Simulation summary

* Cl_1 on Rh(110): PBEsol distance to the nearest Rh atom (at the easiest hop's saddle) 2.41 Å, height above the clean surface's outermost atom (at the easiest hop's saddle) 1.34 Å, Bader charge (at the easiest hop's saddle) -0.42 e, magnitude of its Hirshfeld spin moment (at the easiest hop's saddle) 0.00 μB